Simulation summary

Formula, Case, Theory, Remark, Result
bare C54-phase TiSi2(001), "reaction [C2H5O]* + MoO2Cl2 → Cl* + [C2H5O]MoO2Cl at a full inhibitor layer of ethanol (bound by EtOH → C2H5O* + H*; 5.1 per nm²), 1.57 nm² supercell, gas pressure 10 Pa", transition-state theory on optB88-vdW//r²SCAN+rVV10, "not checked against measurements; from a constrained structure, not a true saddle; other bonds change too; the slab has a lower form; the top may be a constrained point on the way into the layer; with estimated vibrations", log10(k_−1/s⁻¹) for the reverse step at 400 °C 8.5
bare Mo(110), "reaction InCp → C5H4In* + H* (by C-H scission; InCp = (cyclopentadienyl)indium), 1.12 nm² cell, gas at 10 Pa", transition-state theory on r²SCAN+rVV10, this method missed its lab check on sticking probabilities; a higher saddle may lie on the way; with estimated vibrations, log10(k_−1/s⁻¹) for the reverse step at 250 °C 4.2; log10 of the reaction probability per surface collision at 250 °C 0.0
bare tungsten(110), "reaction HfCp(NMe2)3 → C11H22HfN3* + H* (by C-H scission; HfCp(NMe2)3 = (cyclopentadienyl)tris(dimethylamido)hafnium) at a full inhibitor layer of thiophene (bound by thiophene → C4H4S*; 2.7 per nm²), 1.48 nm² supercell, gas pressure 10 Pa", transition-state theory on rev-vdW-DF2//r²SCAN+rVV10, "not checked against measurements; a product has no bond to the surface, and might desorb; with estimated vibrations", log10(k_−1/s⁻¹) for the reverse step at 250 °C 10.1
a-Si3N4 slab terminated by NH2 (4.3 nm⁻²) and NH (4.3 nm⁻²), "reaction N-H* + SiCl4 → N-SiCl3* + HCl, 1.16 nm² supercell, gas pressure 10 Pa", transition-state theory on HSE06-D3(BJ)//r²SCAN+rVV10, r2SCAN+rVV10 missed its lab check on sticking probabilities; its edge-sharing tetrahedra may be unusually reactive; one patch of a glass that a learned potential made; the adsorbed by-product has given its proton to another atom; the slab has a lower form, log10(k_−1/s⁻¹) for the reverse step at 250 °C -1.9
bare TiN(100) slab, "reaction HfCl4 → HfCl3* + Cl* at a full inhibitor layer of aniline (bound by aniline → C6H6N* + ½ H2; 4.5 per nm²), 1.78 nm² supercell, gas pressure 10 Pa", transition-state theory on r²SCAN+rVV10, "not checked against measurements; from a constrained structure, not a true saddle; other bonds change too; the inhibitors move aside, over an unknown barrier; with estimated vibrations", log10(k_−1/s⁻¹) for the reverse step at 250 °C -8.4
bare Ru(0001), "reaction HfCp(NMe2)3 → C11H22HfN3* + H* (by C-H scission; HfCp(NMe2)3 = (cyclopentadienyl)tris(dimethylamido)hafnium) at a full inhibitor layer of hexafluoroacetylacetone (enol) (bound by Hhfac → C5HO2F6* + ½ H2; 2.5 per nm²), less one molecule per cell,, 1.57 nm² cell, gas at 10 Pa", transition-state theory on optB88-vdW//r²SCAN+rVV10, "not checked against measurements; a product has no bond to the surface, and might desorb; with estimated vibrations", log10(k_−1/s⁻¹) for the reverse step at 250 °C 7.3
bare copper(111), "reaction [C5H7O2]* + Hf(NMe2)4 → NMe2* + [C5H7O2]Hf(NMe2)3* (Hf(NMe2)4 = tetrakis(dimethylamido)hafnium) at a full inhibitor layer of acetylacetone (enol) (bound by Hacac → C5H7O2* + ½ H2; 2.7 per nm²), 1.48 nm² supercell, gas pressure 10 Pa", transition-state theory on optB88-vdW//r²SCAN+rVV10, "not checked against measurements; a product has no bond to the surface, and might desorb; an unconfirmed saddle; with estimated vibrations", log10(k_−1/s⁻¹) for the reverse step at 250 °C 2.2
a-HfO2 (6.7 OH/nm²), "reaction [C5H7O2]* + HfCl4 → Cl* + [C5H7O2]HfCl3* at a full inhibitor layer of acetylacetone (enol) (bound by Hacac + OH* → C5H7O2* + H2O; 3.3 per nm²), 1.19 nm² supercell, gas pressure 10 Pa", transition-state theory on HSE06-D3(BJ)//r²SCAN+rVV10, "not checked against measurements; from a constrained structure, not a true saddle; in the adsorbed product the ligand only bridges to the surface; one patch of a glass that a learned potential made; the top may be a constrained point on the way into the layer; with estimated vibrations", log10(k_−1/s⁻¹) for the reverse step at 250 °C -0.2
a-Al2O3 (7.2 OH/nm²), "reaction O-H* + Ru(cymene)(chd) → O-Ru(cymene)(chd·H)* (Ru(cymene)(chd) = (1,3-cyclohexadiene)(p-cymene)ruthenium), 1.11 nm² supercell, gas pressure 10 Pa", transition-state theory on optB88-vdW//r²SCAN+rVV10, r2SCAN+rVV10 missed its lab check on sticking probabilities; a lower path may exist; crowded by its periodic images; one patch of a glass that a learned potential made; the saddle may be that of another motion; the slab has a lower form, log10(k_−1/s⁻¹) for the reverse step at 250 °C 10.4
bare cobalt(0001), "reaction MoCl5 → MoCl4* + Cl* at a full inhibitor layer of acetylacetone (enol) (bound by Hacac → C5H7O2* + ½ H2; 2.7 per nm²), 1.47 nm² supercell, gas pressure 10 Pa", transition-state theory on optB88-vdW//r²SCAN+rVV10, "not checked against measurements; a product has no bond to the surface, and might desorb; each molecule is taken to wait as the bound ion; from a constrained structure, not a true saddle; the top may be a constrained point on the way into the layer; with estimated vibrations", log10(k_−1/s⁻¹) for the reverse step at 400 °C 10.5
amorphous InGaZnO4 with 6.9 OH per nm², "reaction HfCl4 → HfCl3* + Cl*, 1.16 nm² cell, gas at 10 Pa", transition-state theory on optB88-vdW//r²SCAN+rVV10, r2SCAN+rVV10 missed its lab check on sticking probabilities; a lower path may exist; an unconfirmed saddle; one patch of a glass that a learned potential made; other bonds change too; the slab has a lower form; with estimated vibrations, log10(k_−1/s⁻¹) for the reverse step at 250 °C 0.0
a-SiO2 (4.1 OH/nm²), "reaction [C4H9O3P]H* + Hf(NEtMe)4 → [C4H9O3P]Hf(NEtMe)3* + HNEtMe (Hf(NEtMe)4 = tetrakis(ethylmethylamido)hafnium) at a full inhibitor layer of butylphosphonic acid (bound by BuPO3H2 + OH* → PC4H10O3* + H2O; 3.4 per nm²), 1.45 nm² supercell, gas pressure 10 Pa", transition-state theory on optB88-vdW//r²SCAN+rVV10, "not checked against measurements; a chelated product may be lower; from a constrained structure, not a true saddle; one patch of a glass that a learned potential made; the slab has a lower form; the top may be a constrained point on the way into the layer; with estimated vibrations", log10(k_−1/s⁻¹) for the reverse step at 250 °C -3.3
a-TiO2 (4.1 OH/nm²), "reaction O-H* + MoCl5 → O-MoCl4* + HCl, 1.46 nm² supercell, gas pressure 10 Pa", transition-state theory on optB88-vdW//r²SCAN+rVV10, r2SCAN+rVV10 missed its lab check on sticking probabilities; one patch of a glass that a learned potential made; with estimated vibrations, log10(k_−1/s⁻¹) for the reverse step at 250 °C 4.2; log10 of the reaction probability per surface collision at 250 °C 0.0